DFT results

Formula, Space group, Functional, Result
Sr(OH)Cl·4H₂O, P-1, r²SCAN+rVV10, rigidity modulus 13.4 GPa; Young modulus 35.6 GPa; Poisson's ratio σ 0.33; crystallographic density Dx 2.28 g cm⁻³; B 34.2 GPa; universal anisotropy index A^U 2.2
AgSBr, C2/m, r²SCAN+rVV10, shortest S–S distance 1.97 angstrom; closest Ag–S contact distance 2.53 angstrom; closest Ag–Br contact distance 2.67 angstrom
Cr₂Ni₃Pt₄, C2/m, r²SCAN, ⟨q_Bader⟩(Cr) 1.09 e; ⟨q_Bader⟩(Ni) 0.17 e; ⟨q_Bader⟩(Pt) -0.67 e
Ta₆Mo₅Pt, Immm, r²SCAN, Re(ε) at 633 nm -2.1; imaginary permittivity ε″ at 633 nm 32